Simulation summary

With PBEsol, we obtain for the (100) surface of Pt2Ni3 (C2/m) (7.5 Å film) (remark: doubtful: it includes the strain energy of another functional's geometry) an E_surf of 2.82 J/m².
With r2SCAN, we obtain for orthorhombic ordered CdS0.8Se0.2(100) (Imm2) (4.2 Å film) an E_surf of 0.37 J/m².